neutral Mo atom interacting with a neutral Re atom in vacuum, lowest electronic state found, the interaction energy over the bare nuclei's repulsion by scalar-relativistic r2SCAN (remark: not checked against measurements) → screening function (0.35 Å apart) 0.0812, screening function (0.4 Å apart) 0.0636, screening function (0.45 Å apart) 0.0500, screening function (0.5 Å apart) 0.0391, screening function (0.6 Å apart) 0.0250, screening function (0.7 Å apart) 0.0166
neutral B atom interacting with a neutral F atom in vacuum, lowest electronic state found, the interaction energy over the bare nuclei's repulsion by scalar-relativistic r2SCAN (remark: not checked against measurements) → screening function (0.05 Å apart) 0.723, screening function (0.07 Å apart) 0.649, screening function (0.1 Å apart) 0.558, screening function (0.125 Å apart) 0.492, screening function (0.15 Å apart) 0.435, screening function (0.2 Å apart) 0.340
neutral Pd atom interacting with a neutral Pb atom in vacuum, lowest electronic state found, the interaction energy over the bare nuclei's repulsion by scalar-relativistic r2SCAN (remark: not checked against measurements; lacks spin-orbit coupling, which matters here) → screening function (2 Å apart) 1.44e-05, screening function (2.2 Å apart) -7.81e-05, screening function (2.4 Å apart) -0.000112
an isolated pair of neutral Na and Te atoms, lowest electronic state found, the interaction energy over the bare nuclei's repulsion by scalar-relativistic r2SCAN (remark: not checked against measurements) → screening function (1.3 Å apart) 0.00442, screening function (1.4 Å apart) 0.00327, screening function (1.5 Å apart) 0.00242, screening function (1.6 Å apart) 0.00177, screening function (1.8 Å apart) 0.000845, screening function (2 Å apart) 0.000242
neutral F atom interacting with a neutral K atom in vacuum, lowest electronic state found, the interaction energy over the bare nuclei's repulsion by scalar-relativistic r2SCAN (remark: not checked against measurements) → screening function (1.5 Å apart) 0.000160, screening function (1.6 Å apart) -0.00119, screening function (1.8 Å apart) -0.00303
an isolated pair of neutral Co and Rh atoms, lowest electronic state found, the interaction energy over the bare nuclei's repulsion by scalar-relativistic r2SCAN (remark: not checked against measurements) → screening function (0.3 Å apart) 0.134, screening function (0.35 Å apart) 0.105, screening function (0.4 Å apart) 0.0831, screening function (0.45 Å apart) 0.0668, screening function (0.5 Å apart) 0.0545, screening function (0.6 Å apart) 0.0348
neutral V atom interacting with a neutral Zn atom in vacuum, lowest electronic state found, the interaction energy over the bare nuclei's repulsion by scalar-relativistic r2SCAN (remark: not checked against measurements; r2SCAN's free V atom has a configuration that isn't the lowest in CCSD(T)) → screening function (0.9 Å apart) 0.0122, screening function (1 Å apart) 0.00868, screening function (1.1 Å apart) 0.00610, screening function (1.2 Å apart) 0.00430, screening function (1.3 Å apart) 0.00305, screening function (1.4 Å apart) 0.00218
neutral Al atom interacting with a neutral Re atom in vacuum, lowest electronic state found, the interaction energy over the bare nuclei's repulsion by scalar-relativistic r2SCAN (remark: not checked against measurements) → screening function (0.6 Å apart) 0.0328, screening function (0.7 Å apart) 0.0225, screening function (0.8 Å apart) 0.0160